crystal  space group  case  functional  density of states within about 0.4 eV of the Fermi level [states/eV per atom]
NiCoTaSi<sub>3</sub>  R3m  As at the Si position (As<sub>Si</sub>) (next to 3 Co and 1 Ni), 1 in every 12 substituted  optPBE-vdW  0.359